Calculated properties

α-cristobalite SiO2(101) with 4.9 single silanols per nm², band of the O-H stretch of OH bonded to Si (one mode per cell) at the reacting site after the step Sn-O-H* + HfCl4 → Sn-O-HfCl3* + HCl (earlier: SnCl4 binds at O-H and loses Cl as HCl, then H2O replaces the grafted group's Cl with OH, releasing HCl (three times)), 1.6 nm² cell
functional: rev-vdW-DF2
remark: the product may have lower forms
mean length of the bonds involved in the stretch: 0.973 Å